DFT results

Crystal & Symmetry & Case & Theory & Remark & Result \\
\hline
diamond cubic silicon & Fd$\bar{3}$m, cubic & pair made of tin at a substitutional site and carbon at an interstitial site (Sn$_{Si}$–C$_{i}$), charge +1, Cs symmetry, local vibrational mode: the highest of 2 & HSE06 at r2SCAN's lattice & - & harmonic vibrational frequency (64-site supercell, single k-point) 991 cm⁻¹ \\
α-cristobalite SiO$_{2}$(101) surface with 4.9 NH$_{2}$/nm² & - & band of the N-H stretch of NH2 bonded to Hf and Si (the higher in wavenumber of 2 such; one mode per cell) at the reacting site after the step N-H* + HfCl4 → N-HfCl3* + HCl, in-plane cell area of 1.6 nm² & HSE06-D3(BJ) & such values missed their lab check in r2SCAN+rVV10; one of several forms of this termination; the product may have lower forms & harmonic frequency ω 3561 cm⁻¹ \\
β-Si3N4(0001) with 6.0 NH2 and 6.0 NH per nm² & - & band of the symmetric C-H stretch of CH3 bonded to N (mixed with the C-H stretch of CH2 bonded to C and N; one mode per cell) at the reacting site after the step N-H* + Hf(NEtMe)4 → N-Hf(NEtMe)3* + HNEtMe, 1.5 nm² cell & rev-vdW-DF2 & such values missed their lab check in r2SCAN+rVV10; the product may have lower forms & harmonic frequency ω 2842 cm⁻¹ \\
HfO$_{2}$($\bar{1}$11) (monoclinic, clean surface) & - & band of the Mo-O stretch of O bonded to two Hf and Mo (one mode per cell) at the reacting site after the step MoO2Cl2 → MoO2Cl* + Cl*, in-plane cell area of 1.3 nm² & rev-vdW-DF2 & such values missed their lab check in r2SCAN+rVV10; the product may have lower forms & harmonic frequency ω 697 cm⁻¹ \\